First-principles data

Compound  Space group  Case  Functional  Result
In2Se5  Cc  electrons  r²SCAN+SOC  (S²σ/τ)_max at T = 300 K subject to abs(S) ≥ 100 μV/K 2.5 ×10¹⁰ W/(m K² s); (S²σ/τ)_max at T = 600 K subject to abs(S) ≥ 100 μV/K 8.2 ×10¹⁰ W/(m K² s); (S²σ/τ)_max at T = 900 K subject to abs(S) ≥ 100 μV/K 20 ×10¹⁰ W/(m K² s)
CrNb2O6  C2/c  at 300 K  r²SCAN+U  frequency ω at which the normalized cumulative κL reaches 50% 65 1/cm; frequency ω at which the normalized cumulative κL reaches 90% 226 1/cm
AlB2-type chromium diboride  P6/mmm, hexagonal  -  DFT-r2SCAN  chromium phonon band centre 246 1/cm; boron phonon band centre 653 1/cm
ilmenite-type zinc metastannate  R-3, rhombohedral  -  DFT-r2SCAN  high-frequency dielectric constant 4.26; lattice contribution to the permittivity ε_latt 9.52; refractive index n 2.06; optical anisotropy Δn 0.071; normal-incidence reflectivity from ε∞ 0.120; electronic polarizability 7.08 Å³ per formula unit
Mg3Si9B36C  R3m  electrons  HSE06+SOC  600 K Seebeck coefficient when doped to 1e+18 carriers per cubic centimeter -578 μV K⁻¹; 600 K Seebeck coefficient when doped to 1e+19 carriers per cubic centimeter -380 μV K⁻¹; 600 K Seebeck coefficient when doped to 1e+20 carriers per cubic centimeter -194 μV K⁻¹; 600 K Seebeck coefficient when doped to 1e+21 carriers per cubic centimeter -63 μV K⁻¹
triclinic Ba3O11Te4  P-1, triclinic  -  DFT-r2SCAN  one-dimensional r.m.s. amplitude of vibration of barium atoms at 298 K 0.115 Å; one-dimensional r.m.s. amplitude of vibration of tellurium atoms at 298 K 0.112 Å; one-dimensional r.m.s. amplitude of vibration of oxygen atoms at 298 K 0.145 Å
monoclinic Se2TeZn3  Cc, monoclinic  p-type carriers  HSE06+SOC  600 K Seebeck coefficient when doped to 1e+18 carriers per cubic centimeter 576 μV K⁻¹; 600 K Seebeck coefficient when doped to 1e+19 carriers per cubic centimeter 381 μV K⁻¹; 600 K Seebeck coefficient when doped to 1e+20 carriers per cubic centimeter 201 μV K⁻¹; 600 K Seebeck coefficient when doped to 1e+21 carriers per cubic centimeter 75 μV K⁻¹
rhombohedral AsLaSSr  R3m, rhombohedral  -  r²SCAN+rVV10 and r²SCAN  conduction-band Fröhlich electron–phonon coupling constant 1.08; polaron binding energy E_pol (electron) 32 meV; electron effective mass including polaronic renormalisation 0.45 m_e; αh 1.47; binding energy E_pol of a hole polaron 44 meV; h⁺ polaron eff. mass 1.0 m_e